formula	case	theory	remark	result
gaseous TaCl4(OPh)	name: tetrachloro(phenoxo)tantalum	PBE0-D3(BJ)//ωB97X-D3(BJ)	not checked against measurements	vertical ionization energy 8.89 eV; adiabatic ionization energy 8.32 eV; vertical electron affinity 1.58 eV; adiabatic electron affinity 2.15 eV; anion vertical detachment energy 2.51 eV
gaseous AsH	name: arsenic monohydride	CCSD(T)//ωB97X-D3(BJ)	not checked against measurements	vertical ionization energy 9.55 eV; vertical electron affinity 1.01 eV; adiabatic electron affinity 1.02 eV; anion vertical detachment energy 1.01 eV
gaseous SeI4	name: selenium tetraiodide	r2SCAN-D4//ωB97X-D3(BJ)	not checked against measurements	vertical ionization energy 8.30 eV; adiabatic ionization energy (the cation is rearranged) 7.61 eV; adiabatic electron affinity (the anion is rearranged) 3.85 eV
gaseous Zr(NMe2)(OH)2	name: (dimethylamido)dihydroxozirconium	PBE0-D3(BJ)//ωB97X-D3(BJ)	not checked against measurements	vertical ionization energy 5.98 eV; adiabatic ionization energy 5.86 eV; vertical electron affinity 0.03 eV
gaseous SiF2Br	name: bromodifluorosilyl radical	r2SCAN-D4//ωB97X-D3(BJ)	not checked against measurements	vertical ionization energy 9.81 eV; vertical electron affinity 1.62 eV; adiabatic electron affinity 2.53 eV; anion vertical detachment energy 3.31 eV
gaseous BrCN	name: cyanogen bromide	r2SCAN-D4//ωB97X-D3(BJ)	this method's mean absolute error is over its lab check's limit	vertical ionization energy 11.60 eV
gaseous Al(iBu)2	name: diisobutylaluminium	PBE0-D3(BJ)//ωB97X-D3(BJ)	not checked against measurements	vertical ionization energy 6.62 eV; vertical electron affinity 0.53 eV; adiabatic electron affinity 0.96 eV; anion vertical detachment energy 1.21 eV
gaseous B(OH)2	name: dihydroxoboron	CCSD(T)//ωB97X-D3(BJ)	not checked against measurements	vertical ionization energy 8.46 eV; adiabatic ionization energy 6.81 eV; vertical electron affinity 0.36 eV; adiabatic electron affinity 0.56 eV; anion vertical detachment energy 0.85 eV
gaseous SbH2(NMe2)	name: (dimethylamido)dihydridoantimony	B2GP-PLYP-D3(BJ)//ωB97X-D3(BJ)	not checked against measurements	vertical ionization energy 8.30 eV; adiabatic ionization energy 7.56 eV
gaseous SnClI2	name: chlorodiiodotin	ωB97M-V//ωB97X-D3(BJ)	not checked against measurements	vertical ionization energy 8.66 eV; adiabatic ionization energy 7.99 eV; adiabatic electron affinity 3.96 eV
gaseous BMe(AsH3)	name: (arsine)(methyl)boron	PBE0-D3(BJ)//ωB97X-D3(BJ)	not checked against measurements; a ground state's spin is unsure	vertical ionization energy 7.56 eV; adiabatic ionization energy 6.23 eV
gaseous BMe(PH3)	name: methyl(phosphine)boron	B2GP-PLYP-D3(BJ)//ωB97X-D3(BJ)	not checked against measurements; a ground state's spin is unsure	vertical ionization energy 6.60 eV; adiabatic electron affinity 0.22 eV